Q: What does r²SCAN give for diffusive transport of zinc along the Σ3[1-10](111) symmetric tilt GB in copper (fcc) (remark: this method missed its lab check)?
A: The Em of the Zn–vacancy complex on Cu sites, ∥ [1-10] is 0.78 eV and the Em of the Zn–vacancy complex on Cu sites, ∥ [11-2] is 0.78 eV.